Computed values

[vdW-DF2] MgRuCuZn in Pmmm, +3.6% (001) biaxial strain: computed band gap = 0.00 eV
[HSE06] Si₄H₈N₂S₂ in C2/c: computed band gap = 4.26 eV
[LDA] L10 NiFe in P4/mmm, +6.75% [001]/[110] shear strain: computed band gap = 0.00 eV
[PBEsol] Ba₂SbAsO₆ in Cm (remark: doubtful: two programs disagree under PBEsol): computed band gap = 0.38 eV